DFT results

Crystal & Case & Functional & Remark & Result \\
\hline
strontium–tellurium neutral-atom pair in isolation & zero of energy at infinitely separated atoms, lowest electronic state obtained & scalar-relativistic LDA & not checked against measurements & interatomic potential at 0.7 Å 987.8 eV; interatomic potential at 0.8 Å 596.5 eV; interatomic potential at 0.9 Å 374.8 eV; interatomic potential at 1 Å 246.1 eV; interatomic potential at 1.1 Å 166.8 eV; interatomic potential at 1.2 Å 114.9 eV \\
germanium–lead neutral-atom pair in isolation & zero of energy at infinitely separated atoms, lowest electronic state obtained & scalar-relativistic LDA & not checked against measurements; lacks spin-orbit coupling, which matters here & interatomic potential at 1.1 Å 132.9 eV; interatomic potential at 1.2 Å 82.99 eV; interatomic potential at 1.3 Å 52.01 eV; interatomic potential at 1.4 Å 32.40 eV; interatomic potential at 1.5 Å 19.78 eV; interatomic potential at 1.6 Å 11.58 eV \\
manganese–gold neutral-atom pair in isolation & zero of energy at infinitely separated atoms, lowest electronic state obtained & scalar-relativistic ωB97M-V & not checked against measurements & interatomic potential at 0.3 Å 10830.6 eV; interatomic potential at 0.35 Å 7182.8 eV; interatomic potential at 0.4 Å 4876.6 eV; interatomic potential at 0.45 Å 3424.0 eV; interatomic potential at 0.5 Å 2472.7 eV; interatomic potential at 0.6 Å 1345.4 eV \\
an isolated pair of neutral P and Re atoms & lowest electronic state found, relative to the separate atoms & scalar-relativistic r2SCAN & not checked against measurements & interatomic potential at 0.6 Å 863.0 eV; interatomic potential at 0.7 Å 509.5 eV; interatomic potential at 0.8 Å 313.2 eV \\
chromium–barium neutral-atom pair in isolation & zero of energy at infinitely separated atoms, lowest electronic state obtained & scalar-relativistic Hartree-Fock & not checked against measurements & interatomic potential at 1.3 Å 53.45 eV; interatomic potential at 1.4 Å 37.19 eV; interatomic potential at 1.5 Å 26.46 eV; interatomic potential at 1.6 Å 19.20 eV; interatomic potential at 1.8 Å 10.40 eV; interatomic potential at 2 Å 5.909 eV \\
beryllium–selenium neutral-atom pair in isolation & zero of energy at infinitely separated atoms, lowest electronic state obtained & scalar-relativistic r2SCAN & not checked against measurements & interatomic potential at 0.35 Å 812.7 eV; interatomic potential at 0.4 Å 593.3 eV; interatomic potential at 0.45 Å 434.5 eV; interatomic potential at 0.5 Å 319.7 eV; interatomic potential at 0.6 Å 179.7 eV; interatomic potential at 0.7 Å 107.3 eV \\
an isolated pair of neutral Cl and Ti atoms & lowest electronic state found, relative to the separate atoms & scalar-relativistic Hartree-Fock & not checked against measurements & interatomic potential at 0.2 Å 7296.5 eV; interatomic potential at 0.25 Å 4700.9 eV; interatomic potential at 0.3 Å 3118.4 eV; interatomic potential at 0.35 Å 2128.1 eV; interatomic potential at 0.4 Å 1508.4 eV; interatomic potential at 0.45 Å 1106.2 eV \\
carbon–scandium neutral-atom pair in isolation & zero of energy at infinitely separated atoms, lowest electronic state obtained & scalar-relativistic CCSD(T) & not checked against measurements & interatomic potential at 0.35 Å 829.6 eV; interatomic potential at 0.4 Å 598.6 eV; interatomic potential at 0.45 Å 447.0 eV; interatomic potential at 0.5 Å 340.8 eV; interatomic potential at 0.6 Å 197.9 eV; interatomic potential at 0.7 Å 111.5 eV \\
hydrogen–potassium neutral-atom pair in isolation & zero of energy at infinitely separated atoms, lowest electronic state obtained & scalar-relativistic r2SCAN & not checked against measurements & interatomic potential at 0.6 Å 42.66 eV; interatomic potential at 0.7 Å 26.54 eV; interatomic potential at 0.8 Å 17.48 eV; interatomic potential at 0.9 Å 12.14 eV; interatomic potential at 1 Å 8.398 eV; interatomic potential at 1.1 Å 5.729 eV \\
an isolated pair of neutral Kr and Mo atoms & lowest electronic state found, relative to the separate atoms & scalar-relativistic r2SCAN & not checked against measurements & interatomic potential at 2.2 Å 2.295 eV; interatomic potential at 2.4 Å 1.140 eV; interatomic potential at 2.6 Å 0.574 eV; interatomic potential at 2.8 Å 0.290 eV; interatomic potential at 3 Å 0.143 eV; interatomic potential at 3.25 Å 0.052 eV \\
selenium–cesium neutral-atom pair in isolation & zero of energy at infinitely separated atoms, lowest electronic state obtained & scalar-relativistic ωB97M-V & not checked against measurements & interatomic potential at 0.3 Å 10864.5 eV; interatomic potential at 0.35 Å 7401.3 eV; interatomic potential at 0.4 Å 5123.6 eV; interatomic potential at 0.45 Å 3617.7 eV; interatomic potential at 0.5 Å 2647.7 eV; interatomic potential at 0.6 Å 1523.9 eV \\
argon–molybdenum neutral-atom pair in isolation & zero of energy at infinitely separated atoms, lowest electronic state obtained & scalar-relativistic LDA & not checked against measurements & interatomic potential at 1.2 Å 52.79 eV; interatomic potential at 1.3 Å 35.28 eV; interatomic potential at 1.4 Å 23.58 eV; interatomic potential at 1.5 Å 15.72 eV; interatomic potential at 1.6 Å 10.43 eV; interatomic potential at 1.8 Å 4.578 eV \\
an isolated pair of neutral In and Te atoms & lowest electronic state found, relative to the separate atoms & scalar-relativistic PBE0 & not checked against measurements & interatomic potential at 2.4 Å -2.391 eV \\
an isolated pair of neutral Ta and Au atoms & lowest electronic state found, relative to the separate atoms & scalar-relativistic LDA & not checked against measurements & interatomic potential at 1 Å 300.7 eV \\
zinc–tantalum neutral-atom pair in isolation & zero of energy at infinitely separated atoms, lowest electronic state obtained & scalar-relativistic Hartree-Fock & not checked against measurements; lacks spin-orbit coupling, which matters here & interatomic potential at 1.6 Å 14.20 eV; interatomic potential at 1.8 Å 7.084 eV; interatomic potential at 2 Å 3.313 eV; interatomic potential at 2.2 Å 1.470 eV; interatomic potential at 2.4 Å 0.619 eV; interatomic potential at 2.6 Å 0.263 eV \\
an isolated pair of neutral Cr and Nb atoms & lowest electronic state found, relative to the separate atoms & scalar-relativistic r2SCAN & not checked against measurements & interatomic potential at 2 Å -1.629 eV \\